DFT results

We ran PBEsol ΔSCF on r2SCAN+rVV10 geometries on a surface Si atom (bonded to H and 2 Si, and to O of the adsorbate; 0.2 Å above the adsorbate-free surface's top heavy atom) beside reacted N2O (split into N2 (with no bond to the surface) and O (on Si)) on H/Si(111) (1 ML, one H on each top Si) (adsorption density 0.87 nm⁻²) (remark: other products may be lower) and found that its silicon 2p3/2 ionisation energy referred to the adsorbate-free surface's vacuum level after calibration against a single measured line is 104.85 eV and its XPS chemical shift of Si 2p3/2 from the substrate component is 0.73 eV. When a surface Si atom (bonded to 4 O, and to S of the adsorbate; 1.5 Å below the adsorbate-free surface's top heavy atom) beside intact adsorbed EtSH on SiO₂ (amorphous, dried, strained and exposed Si, free OH: 1.4/nm²) (adsorption density 0.69 nm⁻²) is calculated with PBEsol ΔSCF on r2SCAN+rVV10 geometries (remark: its lab check passed, but had no case like this; one small patch, and a learned potential made the glass; the surface is metastable, as it has a lower form; at best metastable, as a reacted form is lower), the silicon 2p3/2 ionisation energy referred to the adsorbate-free surface's vacuum level after calibration against a single measured line is 109.00 eV and the XPS chemical shift of Si 2p3/2 from the substrate component is 0.42 eV.